Computed values

formula  symmetry  system  theory  remark  E_f [eV per atom]
InGaAl2O6  Cm  -  MS2  doubtful: it includes the strain energy of another functional's geometry  -2.45
HfZrTiS6  R3  -  PBE+D3(BJ)  -  -1.59
6R-TaS2  R3m  sheet, 1 layer  DFT-PBEsol  doubtful: it includes the strain energy of another functional's geometry  -1.07
TiSnSe4  P2/m  -  DFT (LDA)  doubtful: it includes the strain energy of another functional's geometry  -0.68